Calculated properties

| formula | symmetry | system | method | remark | result |
|---|---|---|---|---|---|
| gaseous AlMe2(SH) | - | name: dimethyl(sulfanyl)aluminium | binary-encounter-Bethe (BEB) theory on Hartree-Fock orbitals with an ωB97M-V threshold | not checked against measurements | total electron-impact ionization cross section at 10 eV 0.0356 Å²; total electron-impact ionization cross section at 12 eV 0.662 Å²; total electron-impact ionization cross section at 15 eV 2.07 Å²; total electron-impact ionization cross section at 20 eV 5.41 Å²; total electron-impact ionization cross section at 30 eV 9.57 Å²; total electron-impact ionization cross section at 50 eV 12.6 Å² |
| Ba-doped tetragonal (P42/nmc) HfO<sub>2</sub> with Ba on 6.25% of cation sites and compensating vacancies on 3.12% of O sites | - | zero pressure, one Hf<sub>30</sub>Ba<sub>2</sub>O<sub>62</sub> SQS | DFT-HSE06 | not checked against measurements; the tetragonal cell is distorted, and is tetragonal only on average | mean optical permittivity 4.36 |
| the gas-phase dissociative ionization e⁻ + MgEt(NH2) → MgEt + NH2⁺ + 2 e⁻ | - | - | CCSD(T)//ωB97X-D3(BJ) | not checked against measurements | thermochemical threshold energy at 0 K 14.75 eV |
| reaction MoH2Cp2* → MoH2(cyclo[CCHCHCHCH])(Cp)* + H* on Mo/N-terminated β-Mo2N(001) | - | - | rev-vdW-DF2 | this method puts whole depositions too far uphill | reaction energy (each species adsorbed separately) -0.25 eV |
| Hf<sub>0.5</sub>Zr<sub>0.5</sub>O<sub>2</sub> (polar orthorhombic Pca2₁) doped with Er on 6.25% of the cation sublattice and charge-balanced by vacancies on 1.56% of O sites | - | zero pressure, one Hf<sub>15</sub>Zr<sub>15</sub>Er<sub>2</sub>O<sub>63</sub> SQS | DFT-HSE06 | - | mean static permittivity (at fixed strain) 22.6; static permittivity along the long axis a (at fixed strain) 19.6; static permittivity along b (at fixed strain) 23.9; static permittivity along the polar axis c (at fixed strain) 24.5 |
| gas-phase abstraction Ru(chd)(CO)3 + H → Ru(cyclo[CH2CHCHCHCHCH])(CO)3 + H2 | - | chd: 1,3-cyclohexadiene | transition-state theory with Eckart tunneling on ωB97M-V//ωB97X-D3(BJ) | not checked against measurements | log10 of the rate constant in cm³ molecule⁻¹ s⁻¹ (100 °C, high-pressure limit) -12.7; log10 of the rate constant in cm³ molecule⁻¹ s⁻¹ (200 °C, high-pressure limit) -12.2; log10 of the rate constant in cm³ molecule⁻¹ s⁻¹ (300 °C, high-pressure limit) -11.9; log10 of the rate constant in cm³ molecule⁻¹ s⁻¹ (400 °C, high-pressure limit) -11.6 |
| RuTi | Pm-3m | dissolved Cu, rich limits set by the pure elements or spontaneous vacancies, ignoring other compounds | DFT-r2SCAN | this method missed its lab check; may not be converged with the cell's size; this route is in doubt | equilibrium activation energy of diffusion by Ti vacancies, from its most stable site (Ru-rich) 5.16 eV; equilibrium activation energy of diffusion by Ti vacancies, from its most stable site (Ti-rich) 8.76 eV |
| a-In–Ga–Zn–O with cation ratio In:Ga:Zn = 1:3:2 | - | In atom (neighbours O at 2.00, 2.05, 2.06 and 2.07 Å; nearest metal Zn at 2.79 Å; 4.63 Å from the defect) at an O vacancy (charge +1; the missing O was bonded to 2 In and 2 Zn; nearest metals In at 2.0 Å, Zn at 2.1 Å, Zn at 2.3 Å, In at 2.8 Å and Zn at 3.2 Å) | LAK on r2SCAN geometries | a learned potential made the glass; this form is never the stable one in HSE06 | net s spin on the atom (in its PAW sphere) 0.001 electrons; net p spin on the atom (in its PAW sphere) 0.001 electrons; net d spin on the atom (in its PAW sphere) 0.000 electrons |
| borosilicate glass (BSG) with 4 B atoms per 15 Si atoms (Si<sub>30</sub>B<sub>8</sub>O<sub>72</sub> cell) | - | one H2 molecule | PBE0-D3(BJ) on r2SCAN+rVV10 geometries | not checked against measurements; the glass is a bond-switching model; in some cells one of the path's saddles is unconfirmed, so the barrier may be too low | barrier to permeation (highest point of the easiest path through the glass, relative to the free gas, median over 5 cells) 0.34 eV; barrier to diffusion (highest point of the easiest path through the glass, relative to the lowest site, median over 5 cells) 0.49 eV |
| the reaction SiBr3* → SiBr2* + Br* on Si-terminated tetragonal MoSi2(112) | - | - | r2SCAN+rVV10//rev-vdW-DF2 | the same calculation in rev-vdW-DF2 missed its lab check; the saddle has no imaginary mode on a rigid slab; the saddle is mainly another motion than the bond's breaking | activation barrier from the adsorbed reactant 0.17 eV |
| titanium mononitride | Fm-3m | unsupported (110) film with a thickness of 2.99 nm, made, 20 atomic layers thick, [1-10] transport direction, T = 300 K | PBEsol on rescaled r2SCAN geometries | not checked against measurements | ballistic conductance per width 32.9 G₀/nm; ballistic conductance per cross-sectional area 0.858 ×10¹⁵ S/m²; ratio to the bulk's ballistic conductance per area 0.677; ratio to the bulk's conductivity (at the same constant relaxation time) 0.484 |
| gaseous SnCl2(NEt2)⁺ | - | singlet, in loosely held pieces, cation of: dichloro(diethylamido)tin | ωB97X-D3(BJ) | - | Hirshfeld charge on the Sn atom 0.59 e; Hirshfeld charge on each Cl atom -0.23 e |
| molybdenum-doped SnO<sub>2</sub> (space group P42/mnm) with 6.25% of the tin substituted (1.7×10²¹ dopant atoms/cm³) | - | neutral dopants on a regular lattice, r2SCAN cell of the dopant-free crystal, SOC off | TASK on r2SCAN geometries | not checked against measurements | mean energy of the second-lowest majority-spin Mo d level in the conduction band (above the valence band edge) 6.23 eV; bottom of the second-lowest majority-spin Mo d level in the conduction band (above the valence band edge) 5.86 eV; top of the second-lowest majority-spin Mo d level in the conduction band (above the valence band edge) 6.40 eV; filling of the second-lowest majority-spin Mo d level in the conduction band 0.0 %; share on Mo of the second-lowest majority-spin Mo d level in the conduction band 42 % |
| Hf<sub>0.5</sub>Zr<sub>0.5</sub>O<sub>2</sub>:Y,Ce (P21/c monoclinic), Y on 12.5% and Ce on 6.25% of cation sites, compensating vacancies on 3.12% of O sites | - | zero pressure, one Hf<sub>13</sub>Zr<sub>13</sub>Y<sub>4</sub>Ce<sub>2</sub>O<sub>62</sub> SQS | HSE06 on r2SCAN+rVV10 geometries | not checked against measurements; the monoclinic phase is strongly distorted | calculated band gap (counting any defect levels) 3.68 eV |
| amorphous Ga<sub>2</sub>O<sub>3</sub> (a-Ga<sub>2</sub>O<sub>3</sub>) | - | O atom (bonded to 3 Ga at 1.83 to 1.92 Å), quenched sample no. 2, free of defects | HSE06 on r2SCAN geometries | such values missed their lab check; a learned potential made the glass | quadrupole coupling C_Q of ¹⁷O 5.40 MHz |
| aqueous oxidation of the Si-Si bond of SiH(OH)-SiH2 in the ring SiH(OH)(SiH2)4 (a cluster model of amorphous silicon) by HO2⁻ | - | stepwise oxidative pathway, 1 M etchant, 3 added explicit waters | ωB97M-V/SMD//B3LYP-D4 | this method missed its lab check | electronic energy of the reactant complex relative to the separated reactants -74.2 kJ/mol; electronic energy of the first transition state relative to the separated reactants (Si-O forms) -56.9 kJ/mol; electronic energy of the intermediate relative to the separated reactants (adduct) -74.6 kJ/mol; electronic energy of the second transition state relative to the separated reactants (Si-O forms, Si-Si breaks, O-O breaks and H transfer) -59.7 kJ/mol; electronic energy of the product complex relative to the separated reactants -603.8 kJ/mol |
| diamond-cubic Ge | Fd-3m | Al on Ge's site | DD-RSH-CAM | this method missed its lab check | highest stable charge 0.00 e; lowest stable charge -1 e |
| single nickel atom adsorbed on the silicon-terminated (011) face of NiSi in the MnP structure | - | bulk-truncated surface, most stable termination | PBEsol + transition-state theory with r2SCAN vibrations | the same calculation in r2SCAN missed its lab check on pure metals' adatoms | log10 of the defect's own diffusion coefficient in cm²/s at 300 °C (across [100]) -8.5; log10 of the surface mass-transport diffusivity δD in cm³/s at 100 °C (across [100], stoichiometric crystal) -34.8; log10 of the surface mass-transport diffusivity δD in cm³/s at 300 °C (across [100], stoichiometric crystal) -26.2; log10 of the surface mass-transport diffusivity δD in cm³/s at 400 °C (across [100], stoichiometric crystal) -23.8 |
| amorphous InGaZnO4 of low density (5.53 g/cm³) | - | Zn atom (neighbours O at 1.88, 2.01, 2.02 and 2.06 Å; nearest metal Ga at 2.81 Å), defect-free, quenched sample 4 | r2SCAN ΔSCF | not checked against measurements; a learned potential made the glass | core-level Zn 2p binding-energy shift (relative to its element's mean in the defect-free film) -0.01 eV |
| Σ65 (740)[001] symmetric tilt grain boundary in fcc Rh | - | - | DFT-PBEsol | the same calculation in r2SCAN missed its lab check | grain boundary energy 1.762 J/m² |
| Cl/Si(100)-(2×1) (two Cl per dimer, one on each atom) | - | one impact of a neutral 15 eV Ar atom, incident along the normal, aimed at a point 0.1 Å from the middle of the widest gap between the top atoms, on a line that passes 1.90 Å from Si 1.2 Å below the top and 0.15 Å from Si 2.5 Å below the top, slab at 0 K, depths below the host's highest atom, negative above it | r2SCAN molecular dynamics | the total energy wasn't well conserved; one trajectory, not a mean | kinetic energy of the projectile (at 1.3 fs) 15.03 eV; kinetic energy of the projectile (at 8.9 fs) 15.00 eV; kinetic energy of the projectile (at 16.6 fs) 14.70 eV; kinetic energy of the projectile (at 24.4 fs) 14.01 eV; kinetic energy of the projectile (at 32.3 fs) 13.49 eV; kinetic energy of the projectile (at 40.4 fs) 13.68 eV |
| a-In–Ga–Zn–O with cation ratio In:Ga:Zn = 1:1:4 | - | Zn atom (neighbours O at 1.97, 2.02, 2.03, 2.22 and 2.35 Å; H at 1.88 Å; nearest metal Zn at 2.99 Å; 1.88 Å from the defect) at interstitial H (charge 0; as H on metal; nearest metals Zn at 1.8 Å, Zn at 1.9 Å, Zn at 2.9 Å, Zn at 2.9 Å and Ga at 3.2 Å) | HSE06 on r2SCAN geometries | a learned potential made the glass; the isotropic part lacks core polarization; this form is never the stable one in HSE06 | isotropic ⁶⁷Zn hyperfine coupling -41.3 MHz; principal ⁶⁷Zn hyperfine value (smallest in size) -33.2 MHz; principal ⁶⁷Zn hyperfine value (middle in size) -40.9 MHz; principal ⁶⁷Zn hyperfine value (largest in size) -49.9 MHz |
| Pt adatom on free-standing monovacancy graphene (one C atom missing) | - | - | RPBE on r2SCAN+rVV10 geometries | the same calculation in r2SCAN+rVV10 missed its lab check | binding energy (at its deepest site, against the free atom, positive if bound) 6.43 eV; energy relative to the free atom (at the transition state for passing through) -3.08 eV; energy relative to an adatom on the pristine sheet (at its deepest site) -5.34 eV; energy relative to an adatom on the pristine sheet (at the transition state for passing through) -1.99 eV |
| 4H-SiC (P63mc) with Sb on 2.08% of the C sites (1.0×10²¹ cm⁻³) | - | periodic array of neutral dopants, site beside 4 Si (hexagonal), at the undoped r2SCAN lattice, site symmetry 3m, no spin-orbit coupling | HSE06 on r2SCAN geometries | not checked against measurements; another form is close in energy, and other methods may prefer it | mean energy of the Sb p level in the valence band (above the valence band edge) -0.28 eV; bottom of the Sb p level in the valence band (above the valence band edge) -0.37 eV; top of the Sb p level in the valence band (above the valence band edge) -0.16 eV; filling of the Sb p level in the valence band 100 %; share on Sb of the Sb p level in the valence band 29 % |
| polar dissociation of an isolated NbO(OH) molecule to Nb(OH)⁺ and O⁻ by electron impact | - | - | B2GP-PLYP-D3(BJ)//ωB97X-D3(BJ) | not checked against measurements | thermochemical threshold energy at 0 K 12.76 eV |
| gaseous MnMe(CO)⁺ | - | sextet, cation of: carbonyl(methyl)manganese | ωB97X-D3(BJ) | - | shortest Mn-C distance (center to ligand) 1.991 Å; longest Mn-C distance (center to ligand) 2.348 Å; C-Mn-C angle 180 degrees |
| OH-terminated amorphous SiO<sub>2</sub> (4.1 OH nm⁻²) | - | inhibitor layer of pyrrole (bound by pyrrole + OH* → C4H4N* + H2O), in-plane cell area 1.45 nm² | ωB97M-V//r2SCAN+rVV10 | r2SCAN+rVV10 missed its lab check on layers' densities and losses; one patch of a glass that a learned potential made; the slab has a lower form; this layer may not form | reaction energy per added molecule (from 0 to 0.7 per nm²) 0.29 eV; reaction energy per added molecule (from 0.7 to 1.4 per nm²) 0.33 eV; reaction energy per added molecule (from 1.4 to 2.1 per nm²) 0.51 eV |
| nearest-neighbor N_Se–N_Se pair on opposite sides of a free-standing 2H-WSe<sub>2</sub> monolayer | - | - | DFT-HSE06 | - | most stable charge with Fermi level in mid gap 0.00 e; highest stable charge 0.00 e; lowest stable charge -2 e |
| SiH2I2 adsorbed on Si-terminated ZrSi2(021) (axes c < a < b) | - | - | rev-vdW-DF2 | this method missed its lab check on binding energies; some starts fell apart, so it may be short-lived | harmonic free energy of adsorption at 10 Pa (200 °C) 0.58 eV; harmonic free energy of adsorption at 10 Pa (300 °C) 0.84 eV; harmonic free energy of adsorption at 10 Pa (400 °C) 1.09 eV |
| amorphous SiBCN with 8% H (modelled as Si28B24N54C8H10) | - | reaction B-C + H2 → B-H + H-C of one molecule with one B-C bond, at one 1.42 Å bond picked for a low product, with the attacked B bonded to 1 N and 1 C, and the leaving C to 1 B and 2 Si at angles of 117° and 125° to the bond | r2SCAN+rVV10 | this method missed its lab check on reaction energies; the glass is a bond-switching model; other bonds change too; this glass's gap and easiest reactions may be those of defects; the attacked bond doesn't fully break | free energy of reaction (each gas at 1 bar, 25 °C) -0.65 eV; free energy of reaction (each gas at 1 bar, 400 °C) -0.12 eV; free energy of reaction (each gas at 1 bar, 900 °C) 0.61 eV |
| F-43m GaAs host with beryllium incorporated at 1.56% of the gallium lattice positions (3.4×10²⁰ cm⁻³) | - | neutral dopants on a regular lattice, r2SCAN cell of the dopant-free crystal, SOC off | DFT-r2SCAN | not checked against measurements | energy of the conduction valley at L relative to the band edge (undoped host) 0.410 eV; change on doping in the energy of the conduction valley at L relative to the band edge -0.012 eV |
| HfO<sub>2</sub>:Si (Pca2₁, Si on 6.25% of cation sites) | - | Hf<sub>30</sub>Si<sub>2</sub>O<sub>64</sub> SQS (one configuration), (001) film, in-plane strain +1% biaxial, single domain, long axis labelled 1, polarization axis labelled 3 with its sense taken from the fluorite parent | r2SCAN+rVV10 | not checked against measurements; the polar phase is strongly distorted | piezoelectric constant e33 -1.88 C/m²; piezoelectric constant e31 -2.66 C/m²; piezoelectric constant e32 -1.37 C/m²; piezoelectric constant e15 -0.62 C/m²; piezoelectric constant e24 0.63 C/m² |